beta-trisilicon tetranitride (P63/m, No. 176), H-Ge pair (H_i–Ge_Si), charge 0, spin 1/2, about Cs symmetry, nucleus: N with 2 Si at 1.72 to 1.73 Å and 1 Ge at 1.88 Å, 1.88 Å from the atom with the most spin, mean of 2 alike
functional: DD-PBE0 on HSE06 geometries
remark: this charge is never the stable one
isotropic ¹⁴N hyperfine coupling a: 10.5 MHz
axial ¹⁴N hyperfine coupling b (A∥ = a + 2b): 4.22 MHz
quadrupole coupling eQVzz/h of ¹⁴N: -2.42 MHz
net spin on the atom (in its Voronoi cell): 0.076 electrons